## Ta(HN(CH3)2)(N(CH3)2)N adsorbed on N-terminated ε-TaN(10-11)
rev-vdW-DF2 results
shortest Ta-N distance (adsorbate Ta, surface N): 2.23 Å
nearest-neighbour distance from adsorbate Ta to surface Ta: 2.73 Å
shortest N-Ta distance (adsorbate N, surface Ta): 2.06 Å
d_max(Ta-N) within the adsorbate: 2.25 Å
d_max(C-N) within the adsorbate: 1.49 Å